{"compound": "(110)-oriented ScTiO surface", "space_group": "No. 129", "method": "r2SCAN+rVV10", "surface energy [J/m2]": 1.60}
{"compound": "(10-11)-oriented Ti3SiN2 surface", "space_group": "No. 194", "method": "r²SCAN", "surface energy [J/m2]": 1.91}
{"compound": "(010)-oriented Cs12Hg11GeSb12Se36 surface", "space_group": "No. 8", "method": "r²SCAN", "surface energy [J/m2]": 0.20}
{"compound": "(100)-oriented ScIn7Si8O28 surface", "space_group": "No. 5", "method": "r²SCAN", "surface energy [J/m2]": 1.50}